| crystal | space group | case | method | result |
|---|---|---|---|---|
| CaCl2-type CaBr2 | Pnnm, orthorhombic | uniaxially strained by -1% along [010] | PBEsol | d_max from Ca to its first coordination shell 2.885 Å; strain averaged over the two transverse directions 0.419 % |
| Ca2MgH4P2O10 | P-1, triclinic | -1% (001) biaxial strain | PBEsol | d_max from Ca to its first coordination shell 2.711 Å; lattice strain perpendicular to the (001) planes 0.662 % |